Calculated properties

r2SCAN ΔSCF on HSE06 geometries run on SiO₂ on polar 4H-SiC surfaces, Si atom (bonded to 1 H at 1.46 Å, 2 O at 1.63 to 1.67 Å and 1 C at 1.91 Å; bonded to the added H; 1.2 Å into the amorphous SiO2 from the interface at the C face (000-1) of 4H-SiC) at interstitial H (charge -1; 1.7 Å into the amorphous SiO2 from the interface at the C face (000-1) of 4H-SiC) in a stack (remark: atoms' shifts narrowly missed their lab check; one small model of the interface; atoms move off their sites; the frozen core made Si's shifts 12% too large in test molecules; includes this model's interface dipole) finished: Si 2p CLS vs. the mean BE inside defect-free 4H-SiC = 0.33 eV
scalar-relativistic r2SCAN run on an isolated pair of neutral Ge and Ru atoms, lowest electronic state found, relative to the separate atoms (remark: not checked against measurements) finished: V(r = 0.3 Å) = 8835.3 eV, V(r = 0.35 Å) = 5913.8 eV, V(r = 0.4 Å) = 4105.1 eV, V(r = 0.45 Å) = 2965.3 eV, V(r = 0.5 Å) = 2146.9 eV, V(r = 0.6 Å) = 1124.6 eV
r2SCAN molecular dynamics run on Si(100)-(2×1), with one Cl on each dimer atom, recoil ejection of Cl from the surface, kick 25° from the outward normal at a random open azimuth to the Cl atom, which has 1 Cl-Si bond to the surface and is outermost, 1.18 nm² cell at 0 K (remark: this method missed its lab check on differences between elements' cohesive energies) finished: threshold recoil energy E_th = 4.96 eV, recoil threshold in units of the frozen-atom removal energy = 1.22
DFT (r2SCAN) run on amorphous form of InGaZnO₄, In atom (neighbours O at 2.05, 2.11, 2.12, 2.27 and 2.33 Å; nearest metal Zn at 3.10 Å; 2.47 Å from the defect) at interstitial H (charge 0; as H on metal; nearest metals Zn at 1.8 Å, Zn at 2.4 Å, Ga at 2.4 Å, In at 2.5 Å and In at 2.9 Å) (remark: a learned potential made the glass; this method's Ga and In couplings were 30 to 70% too small in two measured radicals; the isotropic part lacks core polarization; this form is never the stable one in HSE06) finished: ¹¹⁵In isotropic hyperfine coupling constant = -97.0 MHz, principal value of A(¹¹⁵In) with the smallest magnitude = -90.0 MHz, principal hyperfine parameter A_ii of ¹¹⁵In (second largest in magnitude) = -99.0 MHz, ¹¹⁵In hyperfine coupling tensor principal component (largest in magnitude) = -102 MHz